{"compound": "the reaction CHOH* → HCO* + H* on Si-terminated HfSi(210) (axes b < c < a)", "method": "harmonic transition-state theory on RPBE//rev-vdW-DF2", "log10(k1/s⁻¹), forward step, T = 200 °C": 6.1, "log10(k1/s⁻¹), forward step, T = 300 °C": 7.3, "log10(k1/s⁻¹), forward step, T = 400 °C": 8.1, "log10 of the reverse rate constant in s⁻¹ at 300 °C, per site at unit coverages": 2.1}
{"compound": "pristine (101) facet of anatase TiO2", "system": "N atom (bonded to N and O) of intact adsorbed N2O, surface concentration Γ = 0.86 nm⁻²", "method": "r²SCAN ΔSCF on r²SCAN+rVV10 geometries", "remark": "not checked against measurements; less sure, as electrons probably drifted into a level that the hole pulls down", "core-level N 1s binding-energy shift (relative to N bonded to N and O in gaseous N2O) [eV]": -1.30, "final-state (screening) part of the N 1s shift (relative to N bonded to N and O in gaseous N2O) [eV]": -2.19}
{"compound": "Al diffusion along the Σ13 (431)[-111] symmetric tilt grain boundary in fcc Cu", "method": "RPBE", "remark": "the same calculation in r2SCAN missed its lab check", "solute segregation energy from the preferred site in bulk copper (negative for binding) [eV]": -0.11}
{"compound": "amorphous HfO2 on amorphous SiO2", "system": "Hf atom (bonded to 5 O at 1.94 to 2.12 Å; 3.2 Å from the defect's centre; 1.4 Å into the amorphous HfO2 from the interface) at an O vacancy with added 2 H (charge +4; 0.3 Å into the amorphous HfO2 from the interface) in a stack", "method": "PBEsol ΔSCF on HSE06 geometries", "remark": "atoms' shifts narrowly missed their lab check; one small model of the interface; includes a wider rearrangement of the stack; an unsure alignment; the passivant doesn't stay bonded at the defect; the frozen core made Hf's shifts 21% too large in test molecules", "defect-induced shift in the Hf 4f binding energy of the same atom [eV]": 1.32, "Hf 4f initial-state shift referenced to the same atom without the defect [eV]": 1.40, "ΔEB^final(Hf 4f), screening term only, vs. the same atom without the defect [eV]": -0.08}
{"compound": "Ni3Si", "space_group": "Pm-3m, No. 221", "system": "ordered fcc (L1_2), tensile axis ∥ [100], σij = 0 except for the axial component", "method": "r²SCAN", "remark": "run without spin, though a magnetic state lies lower at the highest stress; past the first instability in r2SCAN", "transverse strain perpendicular to the loading direction and to [010] at 5% tensile strain [%]": -1.5, "transverse strain perpendicular to the loading direction and to [010] at 7.5% tensile strain [%]": -2.0, "transverse strain perpendicular to the loading direction and to [010] at 10% tensile strain [%]": -2.5, "transverse strain perpendicular to the loading direction and to [010] at 12.5% tensile strain [%]": -2.9, "transverse strain perpendicular to the loading direction and to [010] at 15% tensile strain [%]": -3.3, "transverse strain perpendicular to the loading direction and to [010] at 17.5% tensile strain [%]": -3.7}
{"compound": "Ge", "system": "nearest-neighbor v_{Ge}–P_{Ge} pair, net spin moment: 1 μB for charge -2, 0 μB for charge -3", "method": "HSE06", "remark": "less sure for a partly filled level", "mass-weighted lattice relaxation ΔQ between the -2 and -3 charge states [amu^½ Å]": 1.65, "maximum displacement of any atom between the q = -2 and q = -3 geometries [Å]": 0.06}
{"compound": "otherwise clean Si(001)-2×1 with one C atom substituted at the nearest equivalent top-layer site that is not bonded to the site", "system": "reaction SiH2Cl* → SiH2* + Cl* (decomposition of an adsorbed fragment; the group's Cl moves to a surface Si atom that is three or more bonds from its site, and its Si atom bonds to a surface Si atom that is two bonds from its site) at the two atoms of one dimer (Si-SiH2Cl and Si-Cl), 2.36 nm² slab cell", "method": "RPBE//r²SCAN+rVV10", "remark": "r2SCAN+rVV10 missed its lab check on barriers; a state with two lone dangling bonds may have a lower, spin-polarized form; the reference surface relaxed to a lower form", "activation energy [eV]": 0.78, "barrier for the reverse reaction [eV]": 0.96}
{"compound": "adsorbate-free Ir(111)", "system": "band of the antisymmetric deformation of CH3 bonded to N (mixed with the umbrella of CH3 bonded to N; the lower in wavenumber of 2 such; one mode per cell) at the reacting site after the step Ti(NMe2)4 → Ti(NMe2)3* + NMe2*, lateral cell size 1.0 nm²", "method": "PBEsol", "remark": "not checked against measurements; the product may have lower forms", "integrated IR absorption intensity per cell, polarised along the surface normal [km/mol]": 0.0}
{"compound": "amorphous GeSe", "system": "reaction Ge-Ge + HF → Ge-F + H-Ge of one molecule with one Ge-Ge bond, at one 2.62 Å bond picked for a low transition state, with the attacked Ge bonded to 2 Se and 2 Ge, and the leaving Ge to 1 Se and 2 Ge at angles of 81° and 101° to the bond", "method": "r²SCAN+rVV10", "remark": "barely checked against measurements; a learned potential made the glass; other bonds change too; probably about 0.2 eV too low, to judge by coupled cluster on molecules", "barrier height ΔE‡ relative to the infinitely separated molecule and glass [eV]": 0.90, "ΔE‡ relative to the molecule's lowest minimum beside the bond [eV]": 0.68}
{"compound": "(2×2)-O/Ru(0001), 0.25 ML in hcp hollow sites", "system": "band of the rock of CH3 bonded to N (mixed with the antisymmetric deformation of CH3 bonded to N; the highest in wavenumber of 3 such; 4 modes per cell) at the reacting site after the step Hf(NMe2)4 → Hf(NMe2)3* + NMe2*, lateral cell size 1.0 nm²", "method": "PBEsol", "remark": "not checked against measurements; the product may have lower forms", "integrated IR absorption intensity per cell, polarised along the surface normal [km/mol]": 4.6}
{"compound": "SiH2Cl2* → SiHCl2* + H* on the Si-terminated CoSi2(111) surface with 3.4 acac/nm² preadsorbed", "system": "1.49 nm² cell, acac: acetylacetonate", "method": "harmonic transition-state theory on r²SCAN+rVV10//rev-vdW-DF2", "remark": "the same calculation in rev-vdW-DF2 missed its lab check on clean surfaces' barriers; the surface itself rearranges; the layer rearranges into a lower form than its reference; an adsorbed state may be short-lived; the layer has a lower arrangement that the search missed; counts from the reactant's rearranged layer; the top may be too high, as its layer is in a higher form than the reactant's", "log10(k1/s⁻¹), forward step, T = 200 °C": -8.9, "log10(k1/s⁻¹), forward step, T = 300 °C": -5.2, "log10(k1/s⁻¹), forward step, T = 400 °C": -2.6}
{"compound": "amorphous In-Ga-Zn oxide (In:Ga:Zn = 4:1:1)", "system": "In atom (bonded to 4 O; 1.74 Å from the defect) at an O vacancy with one H 3.7 Å away (charge -1; as H on metal; the missing O was bonded to 4 In; the metals nearest to the vacant site are Ga at 1.7 Å, In at 1.7 Å, In at 1.8 Å, In at 3.2 Å and Zn at 3.6 Å)", "method": "r²SCAN", "remark": "such values missed their lab check, which had only other elements; a learned potential made the glass; it may ionize in a larger cell; metals trap two of the electrons, and in HSE06 such forms are almost never as stable as charge +1", "¹¹⁵In C_Q [MHz]": -140, "electric field gradient asymmetry parameter": 0.26}
{"compound": "amorphous mixed oxide of indium, gallium and zinc in the atomic proportions 10:1:1", "system": "In atom (bonded to 5 O and 1 H; to 6 O without the defect; 2.14 Å from the defect) at an O vacancy holding one H (charge +1; as H on metal; the missing O was bonded to 3 In and 1 Ga; nearest metals Ga at 1.8 Å, In at 2.2 Å, In at 2.5 Å, In at 2.8 Å and In at 3.6 Å)", "method": "r²SCAN", "remark": "such values missed their lab check, which had only other elements; a learned potential made the glass; the structure isn't a minimum in HSE06", "¹¹⁵In C_Q [MHz]": -199, "electric field gradient asymmetry parameter": 0.89}
{"compound": "amorphous mixed oxide of indium, gallium and zinc in the atomic proportions 1:1:2", "system": "In atom (bonded to 4 O; 2.62 Å from the defect) at interstitial H (charge +1; as a hydroxyl; nearest metals Ga at 2.5 Å, In at 2.6 Å, In at 2.7 Å, Ga at 2.9 Å and Zn at 3.0 Å)", "method": "HSE06 on r²SCAN geometries", "remark": "such values missed their lab check, which had only other elements; a learned potential made the glass", "¹¹⁵In C_Q [MHz]": -282}
{"compound": "a 2-atom Fe cluster on α-cristobalite SiO2(101) with 4.9 single silanols per nm²", "system": "unreacted with the surface", "method": "HSE06+D3(BJ)//r²SCAN+rVV10", "remark": "the same calculation in r2SCAN+rVV10 missed its lab check; may include a change of the surface itself; rests on an intact structure that is metastable against reacting with the surface", "E(heaped or upright) − E(flat-lying) [eV]": -0.25}
{"compound": "amorphous In-Ga-O with In:Ga = 2:1", "system": "O atom (neighbours Ga at 1.95 Å (which has 5 O), In at 2.13 Å (6 O), In at 2.16 Å (6 O), In at 2.22 Å (6 O)), quenched sample no. 7, free of defects, convolved with a 1 eV broadening function, energies calibrated on the observed peak of ZnO", "method": "r²SCAN with half a core hole", "remark": "such values missed their lab check; a learned potential made the glass", "rising-edge energy at 0.25 Mb in the O K-edge absorption spectrum [eV]": 531.74, "center of gravity of the O K-edge absorption from 528 to 548 eV [eV]": 538.91, "O K-edge XANES peak energy (peak 1 of 3) [eV]": 534.8, "O K-edge XAS peak position (peak 2 of 3) [eV]": 538.1, "energy of the 3rd of 3 peaks in the O K-edge XAS spectrum [eV]": 541.5}
{"compound": "the aqueous equilibrium [Zr(OH)4(H2O)2] + C4H7NO4 ⇌ [Zr(C4H5NO4)(OH)2(H2O)2] + 2 H2O", "system": "ligand, in any protonation state: L-aspartate", "method": "DLPNO-CCSD(T)/CBS//B3LYP-D4 plus ωB97M-V/SMD solvation with no outer waters", "remark": "not checked against measurements, and ωB97M-V/SMD's mean absolute error on binding constants is 9.3 log units", "log K at 25 °C": 10.0}
{"compound": "amorphous mixed oxide of indium, gallium and zinc in the atomic proportions 2:3:1", "system": "O atom (bonded to 1 In and 2 Ga at 1.86 to 2.08 Å), quenched sample no. 6, free of defects", "method": "LAK on r²SCAN geometries", "remark": "such values missed their lab check; a learned potential made the glass", "¹⁷O quadrupole coupling constant (C_Q) [MHz]": 5.10}
{"compound": "amorphous In-Ga-Zn oxide (In:Ga:Zn = 1:3:6)", "system": "O atom (bonded to 1 Ga and 3 Zn; 2.59 Å from the defect) at interstitial H (charge -1; as H on metal; nearest metals In at 1.8 Å, Zn at 1.9 Å, Zn at 2.5 Å, Zn at 3.0 Å and Zn at 3.0 Å)", "method": "LAK on r²SCAN geometries", "remark": "such values missed their lab check; a learned potential made the glass; usually not the lowest form at this charge", "¹⁷O quadrupole coupling constant (C_Q) [MHz]": 2.16}
{"compound": "bcc W Σ5 (210)[001] symmetrical tilt grain boundary with Ta impurity", "system": "solute on the W site 1.6 Å away from the interface plane, boundary area of 0.90 nm² per solute atom", "method": "r²SCAN", "remark": "this method missed its lab check", "solute binding energy relative to a substitutional site in bulk W, negative if bound [eV]": -0.25}
{"compound": "Y/F co-substituted tetragonal Hf0.5Zr0.5O2 of space group P42/nmc, with Y on 3.12% of cation sites and F on 1.56% of anion sites", "system": "cell and ions relaxed to zero stress, single Zr16Hf15YO63F SQS cell", "method": "r²SCAN+rVV10", "remark": "not checked against measurements", "shortest axis of the pseudocubic unit cell [Å]": 5.074, "intermediate pseudocubic lattice constant [Å]": 5.076, "largest pseudocubic lattice parameter [Å]": 5.198}
{"compound": "germanium interstitial (Ge_i) in the vicinity of the interface between HfO2/SiO2 and Si0.75Ge0.25(001) coherently strained to silicon", "system": "7.0 Å into the Si0.75Ge0.25 from interface 4, the lower (001) face of Si0.75Ge0.25 against SiO2, bonded to 2 Ge + 4 Si at charge +2, bonded to 3 Si at charge -2", "method": "HISS", "remark": "one site in one model; not converged with the cell's size; the same calculation in HSE06 missed its lab check", "defect effective U parameter centered on charge state -1 [eV]": 0.26}
{"compound": "F/H-terminated GaN(10-10) (F on every top Ga, H on every top N) with 2.0 HF nm⁻² adsorbed", "system": "removal of one surface atom as GaF3(g), lateral cell area of 0.99 nm²", "method": "r²SCAN+rVV10", "remark": "not checked against measurements; an upper bound", "E_removal (easiest site found, any ligands from the surface) [eV]": 3.60}
{"compound": "bixbyite Y2O3(111) with a bridging hydroxyl coverage of 3.1 OH/nm²", "system": "reaction O-H* + ZnEt2 → O-ZnEt* + C2H6 (first ligand exchange), 1.94 nm² slab cell", "method": "RPBE//r²SCAN+rVV10", "remark": "r2SCAN+rVV10 missed its lab check on barriers", "activation energy with respect to the adsorbed reactant [eV]": 0.63, "transition-state energy relative to the separated reactants [eV]": 0.89, "energy barrier of the reverse surface reaction, from adsorbed products [eV]": 1.28, "effective energy barrier including the desorption step (largest climb from any state to any later state) [eV]": 0.89}